DFT results

Within r²SCAN, NiAl35As36 in P-3m1 is found to have a modulus of rigidity (G) of 44 GPa and a Young's modulus of elasticity of 115 GPa.